Al7P5As2 (space group #160), Vac_As⁰ defect (site 1 of 2), 56-site supercell, all Δμ = 0 relative to the elemental phases | r2SCAN | energy of formation: 4.30 eV
VPt12Pd3 (space group P4/mmm), Au substituting for Pt (site 3 of 5), 4.17% Au | PBEsol | electronic density of states near the Fermi level (within about 0.4 eV): 1.346 states/eV per atom
Ba-Mg-Ga compound BaMg5Ga2 (space group #71), (100) facet, 11.2 Å thick | r2SCAN | work function φ: 3.35 eV
ordered inverse spinel Zn2TiO4 | r2SCAN | calculated widest band gap in the vicinity of the Fermi level: 2.777 eV | calculated gap between the highest occupied and lowest unoccupied levels: 2.777 eV; vs expt.: Zn2TiO4 (cubic inverse spinel, Fd-3m): optical gap 3.56 eV (direct Tauc plot, phase assigned within multiphase powder, diffuse reflectance Tauc plot)
Sc4GaC2Sb (space group #187), Vac_Sb⁰ defect, 32-site supercell, all Δμ = 0 relative to the elemental phases | rev-vdW-DF2 (remark: doubtful: it includes the strain energy of another functional's geometry) | energy of formation: 1.57 eV
zirconium tantalum carbide ZrTaC2 (space group #12), (010) facet, 4.8 Å thick | BLYP (remark: doubtful: it includes the strain energy of another functional's geometry) | surface energy σ: 2.93 J m⁻²
La-Pd-Al compound La2PdAl6 (space group #164) | r2SCAN | electronic density of states near the Fermi level (within about 0.2 eV): 0.556 states/eV per atom
CaMn2NAs (space group #63), Mn_As⁰ defect, 30-site supercell, all Δμ = 0 relative to the elemental phases | HSE06 (remark: doubtful: it includes the strain energy of another functional's geometry) | energy of formation: 5.03 eV
Cs3Na3As2 (space group R-3m), Mg substituting for Na, 1 in 12 | r²SCAN+rVV10 | calculated widest band gap in the vicinity of the Fermi level: 0.453 eV | calculated gap between the highest occupied and lowest unoccupied levels: 0.000 eV
HgZnTe2 (space group Pmn21), Bi substituting for Te (next to 3 Hg and 1 Zn), 1 in 16 | HSE06 | calculated widest band gap in the vicinity of the Fermi level: 0.541 eV | calculated gap between the highest occupied and lowest unoccupied levels: 0.000 eV
zirconium palladium telluride Zr6PdTe2 (space group #189) | PBEsol | wavenumber of the lowest-lying optical phonon at the Brillouin zone centre (negative if imaginary): 98.88 cm^-1
InAl5As5Sb (space group Pm), Se substituting for As (site 2 of 5), 1 in 20 | r2SCAN | substitution energy: 0.58 eV
barium nickel gold phosphide BaNiAuP (space group #129) | r2SCAN | lattice constant a: 3.914 Å | lattice constant c: 11.33 Å | theoretical density: 8.117 g/cm3 | mean nearest-neighbor separation: 2.635 Å | shortest interatomic contact: 2.254 Å
(110)-oriented cubic Rb3Bi surface (space group #225), 12.6 Å thick | HSE06 | calculated smallest direct gap: 0.401 eV
(110)-oriented HfNb2CN2 surface (space group #107), 4.4 Å thick | HISS (remark: doubtful) | work function φ: 2.50 eV
Y2Hf2N3 (space group C2/m), (001) surface, 10.9 Å film | r2SCAN | electronic density of states near the Fermi level (within about 0.2 eV): 0.457 states/eV per atom